Calculated properties

Ba3SrH4N4 (#44) was studied in DFT-HSE06 (remark: doubtful: it includes the strain energy of another functional's geometry), where its energy of mixing from SrHN and BaHN in the Cmcm structure equals 10.68 meV/atom.